| formula | symmetry | system | method | width of the defect's emission band at half its height, at 300 K [eV] | defect's Huang-Rhys factor |
|---|---|---|---|---|---|
| wurtzite AlN | #186 | Mn_{Al} defect | r2SCAN meta-GGA | 0.63 | 9.0 |
| Zr2ON2 | C2/m | In on Zr's site | r2SCAN meta-GGA | 0.58 | 12.3 |